| crystal | space group | case | method | remark | energy of formation [eV/atom] | experiment |
|---|---|---|---|---|---|---|
| ZnTiFeO4 | P4122 | - | PBE+U | - | -2.4 | - |
| Mg2TiGeO6 | R3 | - | PBE | - | -2.5 | - |
| MgSiO3 | R3c | - | SCAN | doubtful: it includes the strain energy of another functional's geometry | -2.9 | MgSiO3 (enstatite, Pbca): formation enthalpy -1545 kJ/mol (298 K) |
| Ga4Al4N5P3 | Pm | - | PET-OMat-S (machine-learned potential) | - | -0.6 | - |
| YAlAs2 | P4/mmm | - | PET-OMat-S (machine-learned potential) | - | -0.7 | - |
| Ag6BiSbO8 | P2 | - | MACE-MPA-0 (machine-learned potential) | - | -0.7 | - |
| ordered AlAs0.75Sb0.25 | Cm | - | SevenNet-l3i5+D3(BJ) (machine-learned potential) | - | -0.3 | - |
| Li2ZrMoO4 | P-6m2 | - | LDA | doubtful: it includes the strain energy of another functional's geometry | -2.5 | - |
| TaLiS2 | P63/mmc | - | PBE | - | -1.1 | - |
| GeYSbS4 | I-4m2 | - | PET-OMAD-S (machine-learned potential) | - | -0.9 | - |
| Pb2SnTiS6 | Amm2 | - | rSCAN | doubtful: it includes the strain energy of another functional's geometry | -0.7 | - |
| ReMoS2Se2 | P3m1 | - | PET-MAD-S 1.6 (machine-learned potential) | doubtful: it includes the strain energy of another functional's geometry | -0.5 | - |
| fluorite-type CrH2 | - | - | PET-OMat-S (machine-learned potential) | not the ground state | 0.0 | - |
| SnHf2CGe2 | P3m1 | - | PET-MAD-S 1.6 (machine-learned potential) | doubtful: it includes the strain energy of another functional's geometry | 0.3 | - |
| YNbO4 | P-421m | - | PW91 | doubtful: it includes the strain energy of another functional's geometry | -3.2 | - |
| PtFeNi2 | Pmmm | - | MACE-MPA-0 (machine-learned potential) | not the ground state | -0.1 | - |
| LiYTa | P63/mmc | - | PET-OMat-S (machine-learned potential) | - | 0.5 | - |
| Sc2Os2O7 | Fd-3m | - | r2SCAN | - | -2.2 | - |
| NaMgLaMoO6 | F-43m | - | LDA | doubtful: it includes the strain energy of another functional's geometry | -2.8 | - |
| La2GeMoN4 | P-6m2 | - | PBEsol | doubtful | -0.5 | - |
| AlN | P63/mmc | - | PBE | doubtful: it includes the strain energy of another functional's geometry | -0.8 | AlN (hexagonal, P63mc): formation enthalpy -78.47 kcal/mol |
| Pb2HfTiO6 | Fm-3m | - | SevenNet-l3i5 (machine-learned potential) | - | -2.4 | - |
| Pb2HfSnO6 | I4mm | - | PBEsol | - | -2.1 | - |
| Li4AgBr5 | R-3m | - | PBE | - | -1.4 | - |
| Sn2CdZnO4 | P4/mmm | - | SevenNet-0 (machine-learned potential) | - | -0.9 | - |
| YScSi2O7 | C2/m | C2-ordered, unlike-pair fraction 67% | SevenNet-0 (machine-learned potential) | - | -3.2 | - |
| LuAu3Al7 | R-3c | - | MACE-MPA-0 (machine-learned potential) | - | -0.5 | - |
| Fe4Co3 | R3 | - | PBEsol | doubtful: it includes the strain energy of another functional's geometry | 0.1 | - |
| Ru7Rh2Pt5 | P3m1 | - | MACE-MPA-0 (machine-learned potential) | - | 0.0 | - |
| Zr3WN4 | P-6m2 | - | PBE | - | -1.2 | - |
| VSn2S6 | P-3m1 | - | PBE+D3(BJ) | - | -0.6 | - |
| InGaAlSb3 | P3m1 | - | PBEsol | - | -0.1 | - |